gas-phase dissociative electron attachment e⁻ + Ir(iPr-amd) → Ir + iPr-amd⁻, iPr-amd: N,N'-diisopropylacetamidinato
functional: PBE0-D3(BJ)//ωB97X-D3(BJ)
remark: not checked against measurements; includes a large, rough spin-orbit shift
thermodynamic threshold energy at 0 K: 1.30 eV

rutile SnO2 in P42/mnm, Al on Sn's site next to F on O's site, in its lowest form at each charge
functional: DD-r2SCAN
remark: not checked against measurements
lowest eigenvalue of the elastic dipole tensor in charge state 0 (positive for lattice expansion): -16.4 eV
middle principal value of the elastic dipole tensor Pij at q = 0 (positive = expands the crystal): -13.6 eV
elastic dipole tensor, max. principal value (q = 0, > 0 for expansion): -0.8 eV

gaseous Ge(dmamp)2⁻, doublet, rearranged, anion of: bis(1-dimethylamino-2-methyl-2-propoxo)germanium
functional: ωB97X-D3(BJ)
remark: the ion is at best metastable
Hirshfeld charge of the germanium atom: -0.11 e
Hirshfeld spin population on the Ge atom: 0.77

rutile GeO2 in P42/mnm, tetragonal, As in an interstitial position
functional: DD-RSH-CAM
remark: a lower state may be missing; this method missed its lab check
lowest thermodynamically stable charge state: 0.00 e

the second intermediate in the aqueous cleavage of the Si-O bond of Si(OH)2F-OSiH3 (a cluster model of SiO2) by water (helped by H2SO4), 3 further explicit waters, etchant at 1 mol/L, its parts already together, associative path; at this point: adduct
functional: ωB97M-V/SMD//B3LYP-D4
Wiberg bond index of the Si–O bond to the leaving group: 0.51
IAO partial charge of the central Si: 1.92 e
IAO partial charge of the leaving oxygen atom: -0.99 e

the aqueous conversion of [Sc(H3SiO4)(H2O)5]²⁺ (octahedral, singlet, ligand bound by 1 O, protonated at O ×3) to [Sc(H3SiO4)(H2O)6]²⁺ (capped trigonal prismatic, singlet, ligand bound by 1 O, protonated at O ×3), balanced by liquid water; ligand, in any protonation state: silicate
functional: r2SCAN-D4/SMD//B3LYP-D4 with no outer waters
remark: not checked against measurements
Gibbs energy change under standard-state conditions at 25 °C: 7.2 kJ mol⁻¹

one manganese atom on free-standing monolayer 1H-MoSe2 with oxygen in place of one selenium of the upper face
functional: HSE06+rVV10 on r2SCAN+rVV10 geometries
remark: not checked against measurements; assumes that the spin changes freely
Eb(top→bottom) through the sheet, referenced to the landing site: 2.93 eV
Eb(bottom→top) through the sheet, referenced to the landing site: 2.30 eV

H adatom on W(110), hydrogen overlayer of 15.8 atoms/nm² (9 per cell), most loosely bound atom at its most stable binding site, others left adsorbed
functional: rev-vdW-DF2
maximal host-lattice displacement u_max produced jointly by all H atoms in the cell: 0.12 Å
elastic energy stored in the cell's host lattice by all its hydrogen atoms: 0.31 eV

slab model of the monoclinic Hf0.5Zr0.5O2 (010) surface (P21/c, free-standing, 12 cation layers), Hf and Zr ordered on alternating planes, unpassivated
functional: one-shot HSE06 on r2SCAN+rVV10 orbitals and geometries
remark: not checked against measurements; the k-mesh can miss a band edge
ionization potential (IP) at the face with the higher vacuum level: 8.92 eV
E_vac − E_VBM at the surface with the lower E_vac: 8.84 eV
electron affinity χ on the side with the higher vacuum level: 3.69 eV
electron affinity of the surface with the lower vacuum level: 3.61 eV
calculated E_gap (counting any surface states): 5.23 eV

low-density non-crystalline InGaZnO4 (mass density 5.53 g/cm³), O atom (neighbours Ga at 1.85 Å (which has 4 O), Zn at 2.06 Å (5 O), In at 2.18 Å (5 O); 1.74 Å from the defect) at an O vacancy (charge +2; the missing O was bonded to 2 In and 2 Zn; nearest metals In at 2.0 Å, Zn at 2.5 Å, In at 2.6 Å, Zn at 3.1 Å and Zn at 3.3 Å)
functional: HSE06 ΔSCF on r2SCAN geometries
remark: not checked against measurements; a learned potential made the glass; includes a lasting rearrangement of the glass; without the cell's charged background, about 0.2 eV higher per unit of positive charge
ΔEB(O 1s) with respect to the pristine-film O average: 0.06 eV

c-In2O3, Ag in an interstitial position, at the lowest point of the migration energy curve
functional: r²SCAN
remark: not checked against measurements
lowest principal value of the elastic dipole tensor for q = +1, EF = E_VBM (positive = expansive): 13.5 eV
elastic dipole tensor, middle principal component, q = +1, EF at VBM, positive if the defect expands the lattice: 17.1 eV
P1 in the +1 charge state for EF = Ev (elastic dipole principal values ordered P1 ≥ P2 ≥ P3, positive for dilatation of the crystal): 17.1 eV

bare α-quartz SiO2(0001), closed by siloxane bridges, reaction HfCl4 → HfCl3* + Cl* (dissociative adsorption), 1.44 nm² surface cell
functional: r2SCAN+rVV10
remark: the saddle may be that of another motion
qB(reacting Si, TS): 3.27 e
qB(reacting O, TS): -1.46 e
qB(reacting Hf, TS): 2.47 e
qB(reacting Cl, TS): -0.76 e

gaseous GeF3(OH), name: trifluoro(hydroxy)germane
functional: r2SCAN-D4//ωB97X-D3(BJ)
remark: not checked against measurements
vertical IE: 13.13 eV
AIE: 12.39 eV
EA (adiabatic): 1.20 eV
VDE (anion): 3.30 eV

SiCl4 adsorbed on bare Ru(0001), coverage 0.99 per nm², intact
functional: rev-vdW-DF2
remark: the same calculation in r2SCAN+rVV10 missed its lab check; at best metastable, as a reacted form is lower in r2SCAN+rVV10
binding energy to the surface (negative if bound): -0.60 eV

isolated neutral Li–F atom pair, lowest-energy state found, with respect to the isolated atoms
functional: scalar-relativistic Hartree-Fock
remark: not checked against measurements
E_int at R = 0.6 Å: 55.65 eV
E_int at R = 0.7 Å: 35.81 eV
E_int at R = 0.8 Å: 20.94 eV
E_int at R = 0.9 Å: 10.59 eV
E_int at R = 1 Å: 4.202 eV
E_int at R = 1.1 Å: 0.383 eV

electron ionization of gaseous Co(CO)2(NO)(N2) with neutral loss of Co(CO)2(NO) to leave N2⁺ and 2 free electrons
functional: B2GP-PLYP-D3(BJ)//ωB97X-D3(BJ)
remark: not checked against measurements
thermodynamic threshold energy at 0 K: 16.25 eV